Crystal	Symmetry	System	Functional	Remark	Result
magnesium molybdenum sulfide MgMo2S7	P-421m	(101) surface plane	r²SCAN+rVV10	perhaps lowered by a distortion	specific surface energy 0.20 J/m2
lithium zirconium platinum antimonide Li2ZrPtSb2	P-4m2	(001) surface plane	r²SCAN+rVV10	-	work function 3.48 eV
calcium copper zinc silicide Ca4Cu2ZnSi3	P21/m	(100) surface plane	r2SCAN	-	work function 2.39 eV
NaNdTi2O6	Pmn21	-	r2SCAN	-	incompressibility 165 GPa